First-principles data

According to DFT-PBEsol, Ag substituting for Si (site 1 of 2) in 4H-SiC in P63mc (6.25% Ag) (remark: doubtful) has a total magnetization of the cell of 0.999 μB.

At the sX-LDA level, a (1 0 0) slab of ordered Sr0.5Ca0.5Te2 in P4/nbm (film 3.4 angstroms in thickness) shows a valence band maximum below the vacuum level of 5.11 eV.

According to DFT-r2SCAN, a neutral Nb vacancy (site 1 of 4) in Nb4MoCN4 in P3m1 (40-atom cell) has an average outward displacement of the defect's nearest neighbors of 0.064 Å and a maximum host-atom displacement of 0.155 Å.

According to DFT-r2SCAN, Sn2Pd5 in Ibam has a volume per atom of 16.8 Å³ per atom.